First-principles data

When IrI2(a) → IrI(a) + I(a) on IrAl(110)-Al/Ir is calculated with rev-vdW-DF2, the d(Ir–I) at the transition state for the bond being cleaved is 3.33 Å, the imaginary frequency of the transition state (magnitude, rigid slab) is 22 cm⁻¹, the transition-state net Bader charge of the adsorbate is -1.41 e and the zero-point energy correction to the forward activation energy is -0.01 eV.